Calculations on a neutral N interstitial in Os [P63/mmc] (under +1.5% of biaxial strain in the (0001) plane, 36-atom cell) with DFT (PBE) yield an electronic density of states near the Fermi level (within about 0.4 eV) of 0.584 states/eV per atom. Calculations on a neutral Ni vacancy (site 1 of 3) in PdNi3Si4 [P21/m] (32-atom cell) with r2SCAN meta-GGA yield an electronic density of states near the Fermi level (within about 0.4 eV) of 0.290 states/eV per atom. With optB86b-vdW, we obtain for the point defect V_Hf[0] in HfNbCrN₃ [P3m1, #156] (24-atom simulation cell) (remark: doubtful: the cells may differ in a second way, such as a distortion that only some of them made, so their differences needn't come from the stated change) an electronic density of states near the Fermi level (within about 0.4 eV) of 0.319 states/eV per atom, a spin polarization near the Fermi level of 2.99 %, a total spin magnetic moment of the cell of 9.951 μ_B and a largest on-site spin moment of 2.458 μ_B. With DFT-LDA, we obtain for the point defect V_Cu[0] in YCu₂ [Imma, #74] (24-atom simulation cell) an electronic density of states near the Fermi level (within about 0.4 eV) of 0.635 states/eV per atom. Calculations on the point defect P_Co[0] (site 2 of 2) in Co₃Ni₃P₄ [Pmm2, #25] (30-atom simulation cell) with DFT (PBE) (remark: doubtful: the average over energy may be far from the value at the Fermi level itself, and can even change the other way) yield an electronic density of states near the Fermi level (within about 0.4 eV) of 0.481 states/eV per atom. With DFT (PBEsol), we obtain for the point defect Hg_Pt in PtAsCu₆ [Fm3̄m, #225] (1 in every 4 substituted) an electronic density of states near the Fermi level (within about 0.4 eV) of 0.374 states/eV per atom. Calculations on the point defect V_C[0] (next to 6 Ti) in TiHfCN [R3m, #160] (32-atom simulation cell) with DFT (PBE) yield an electronic density of states near the Fermi level (within about 0.4 eV) of 0.277 states/eV per atom. With PBE+D3(BJ), we obtain for the point defect Sb_S in VS₂ [P3̄m1, #164] (5.56% Sb substitution) an electronic density of states near the Fermi level (within about 0.4 eV) of 0.608 states/eV per atom.